Crystal; Symmetry; Theory; Effective density of states in the valence band at 300 K [cm^-3]; ΔE to next VB (same spin) [eV]; Absolute energy difference between the majority- and minority-spin VBMs [eV]
sodium hexachloromolybdate(III); P-31c, No. 163; r²SCAN+U+rVV10; 6.7e+20; 0.00; 1.01
Cr2MnK2S6; C2/m, No. 12; r2SCAN; 4.3e+20; 0.00; 0.11